Computed values

crystal & space group & method & remark & mixing enthalpy with respect to P$\bar{6}$ HfWN$_2$ and P$\bar{6}$ ZrWN$_2$ [meV atom⁻¹] \\
\hline
HfZr$_2$W$_3$N$_6$ & No. 143 & HSE06 & doubtful: it includes the strain energy of another functional's geometry & -0.617 \\